Within a collision-limit estimate on PBE0-D3(BJ), the gas-phase reaction BMe2(OtBu) → BMe2 + OtBu (remark: not checked against measurements) is found to have an upper bound on log10(k∞/s⁻¹) at 200 °C of -39.4, an upper bound on log10(k∞/s⁻¹) at 300 °C of -29.0 and an upper bound on log10(k∞/s⁻¹) at 400 °C of -21.8.

An interstitial Cu atom ($\mathrm{Cu_{i}}$) in zinc-blende boron phosphide (charge +1, no free-carrier scattering, 1e20 defects/cm³) was studied in r2SCAN + T-matrix and Boltzmann transport (remark: this method missed its lab check on dopants that give free carriers), where its avg. phonon-defect relaxation rate 1/τ$_{def}$ (f = 1.5 THz) equals 0.26 ns⁻¹, its avg. phonon-defect relaxation rate 1/τ$_{def}$ (f = 2 THz) equals 1.2 ns⁻¹, its avg. phonon-defect relaxation rate 1/τ$_{def}$ (f = 3 THz) equals 27 ns⁻¹, its avg. phonon-defect relaxation rate 1/τ$_{def}$ (f = 4 THz) equals 520 ns⁻¹, its avg. phonon-defect relaxation rate 1/τ$_{def}$ (f = 6 THz) equals 35 ns⁻¹ and its avg. phonon-defect relaxation rate 1/τ$_{def}$ (f = 8 THz) equals 48 ns⁻¹.

Within rev-vdW-DF2, Rh(cod)Cp adsorbed on Rh(111) precovered with 1.3 (Cp) per nm² (1.57 nm² cell, cod: 1,5-cyclooctadiene) is found to have a nearest surface Rh distance from adsorbate C of 2.22 Å, a max. Rh-C bond length (adsorbate) of 2.44 Å and a maximum C–C bond distance in the adsorbate of 1.54 Å.

Within optB88-vdW//rev-vdW-DF2, Ni/Si-terminated NiSi(111) with adsorbed CH$_{2}$C(CH$_{2}$)NC (remark: the same calculation in rev-vdW-DF2 missed its lab check) is found to have a ΔE$_{f}$ (vs. CH$_{4}$(g), NH$_{3}$(g), H$_{2}$(g)) of 4.65 eV.

the reaction CH3CO* → CH3C* + O* on Mo(110) was studied in harmonic transition-state theory on RPBE//rev-vdW-DF2, where its lg(k$_{fwd}$/s⁻¹) at 200 °C equals 10.8, its lg(k$_{fwd}$/s⁻¹) at 300 °C equals 11.2, its lg(k$_{fwd}$/s⁻¹) at 400 °C equals 11.5 and its log10 k$_{b}$ (s⁻¹ per site, unit coverages) at 300 °C equals -4.3.

Within r²SCAN, an O atom (neighbours Ga at 1.86 Å (which has 4 O), Zn at 2.14 Å (5 O), In at 2.24 Å (5 O), In at 2.27 Å (5 O); 3.03 Å from the defect) at an O vacancy (charge +1; the missing O was bonded to 3 In; nearest metals In at 1.8 Å, In at 2.3 Å, In at 2.7 Å, In at 3.8 Å and In at 3.9 Å) in amorphous indium gallium zinc oxide with an atomic ratio of In:Ga:Zn = 4:1:1 (remark: a learned potential made the glass; it may ionize in a larger cell; this form is never the stable one in HSE06) is found to have a s-projected atomic spin population (PAW sphere) of 0.009 electrons and a p-orbital spin population in the atom's PAW sphere of 0.052 electrons.

gaseous Ti(NH3)⁺ (quartet, cation of: amminetitanium) was studied in ωB97M-V//ωB97X-D3(BJ) (remark: the doublet is spin-contaminated, so the true gap may differ much), where its E$_{elec}$(S = 1/2) − E$_{elec}$(S = 3/2) equals 0.49 eV.

Within HSE06 on r2SCAN geometries, a Ga atom (neighbours O at 1.90, 1.91, 1.92, 1.95 and 2.12 Å; nearest metal In at 3.16 Å; 4.94 Å from the defect) at an O vacancy (charge +1; the missing O was bonded to 1 In, 1 Ga and 1 Zn; nearest metals Ga at 1.7 Å, Zn at 1.9 Å, In at 2.1 Å, In at 3.2 Å and Ga at 3.3 Å) in amorphous indium gallium zinc oxide with an atomic ratio of In:Ga:Zn = 4:2:3 (remark: a learned potential made the glass; this form is never the stable one in HSE06) is found to have a s-projected atomic spin population (PAW sphere) of 0.002 electrons, a p-orbital spin population in the atom's PAW sphere of 0.002 electrons and a net spin of d character in the atom's projector augmented-wave sphere of 0.001 electrons.

the first transition state in the aqueous cleavage of the Hf-N bond of Hf(NH2)3-NHHf(NH2)3 (a cluster model of a nitrogen-rich nitride of Hf) by HF (3 further explicit waters, etchant at 1 mol/L, a path on which the metal first binds the new group; at this point: Hf-F forms) was studied in B3LYP-D4/C-PCM, where its interatomic distance r(Hf-N) for the bond to the departing group equals 2.272 Å, its magnitude of the imaginary wavenumber equals 80 cm⁻¹, its r(Hf–F, forming) equals 3.320 Å and its forming bond–leaving group bond angle equals 91 deg.

An O atom (in ClMoO2; bonded to Mo) of the adsorbed product of the step O-H* + MoO2Cl2 → O-MoO2Cl* + HCl on ZrO$_{2}$(001) (monoclinic, hydroxylated, bridging OH at 7.5 nm⁻²) (coverage 0.93 per nm²) was studied in PBEsol ΔSCF on r2SCAN+rVV10 geometries (remark: its lab check passed, but had no case like this; the product may have lower forms), where its binding energy E$_{b}$ of the oxygen 1s level with respect to the vacuum level of the surface without adsorbates (calibrated to one measured line) equals 535.61 eV and its O 1s binding energy shift relative to the substrate peak equals 0.48 eV.

The reaction [C7H5O2]* + Ru(tmm)(CO)3 → [C7H5O2]Ru(tmm)(CO)2* + CO (Ru(tmm)(CO)3 = tricarbonyl(trimethylenemethane)ruthenium) at a full inhibitor layer of benzoic acid (bound by PhCOOH + NH2* → C7H5O2* + NH3; 4.3 per nm²), less one molecule per cell, on amorphous Si3N4 with 4.3 NH2 and 4.3 NH per nm² (1.16 nm² cell, gas at 10 Pa) was studied in transition-state theory on rev-vdW-DF2//r2SCAN+rVV10 (remark: not checked against measurements; its edge-sharing tetrahedra may be unusually reactive; one patch of a glass that a learned potential made; the slab has a lower form; with estimated vibrations), where its Arrhenius activation energy E$_{a}$ with the adsorbed state as initial state, T = 250 °C equals 1.94 eV, its decadic logarithm of the rate coefficient in s⁻¹ for reaction out of the adsorbed state at 250 °C equals -5.2, its lg(k$_{rev}$/s⁻¹), T = 250 °C equals 11.1 and its log10 of the reaction probability at 250 °C equals -19.2.

The reaction Hf(NEtMe)4 → C12H31HfN4* + H* (by C-H scission; Hf(NEtMe)4 = tetrakis(ethylmethylamido)hafnium) at a full inhibitor layer of (dimethylamino)trimethylsilane (bound by SiMe3(NMe2) → SiC5H14N* + ½ H2; 1.9 per nm²) on bare Ru(0001) surface (1.57 nm² cell) was studied in optB88-vdW//r2SCAN+rVV10 (remark: not checked against measurements; the inhibitors move aside, over an unknown barrier), where its reaction energy from the separated reactants to the adsorbed products equals -0.80 eV.